Compound, Space group, Case, Method, Remark, Result
CsKLi2ZrSe4, P2, -1% uniaxial strain along [100], r2SCAN meta-GGA, -, longest center-to-vertex distance in the K coordination polyhedron 4.493 Å; average Poisson strain 0.225 %
orthorhombic FrLiS, Cmcm, -, GGA-PBEsol, -, transverse wave speed cT in a polycrystalline solid 1.106 km s⁻¹; Debye temperature from elastic constants 113.1 K
Mg3HgSe4, P-43m, -, GGA-PBEsol, doubtful: two programs disagree under PBEsol, transverse wave speed cT in a polycrystalline solid 1.791 km s⁻¹; Debye temperature from elastic constants 200.6 K
tetragonal Pt4Se3S, I-42m, -, HSE06 hybrid DFT, -, ΔHf -0.54 eV atom⁻¹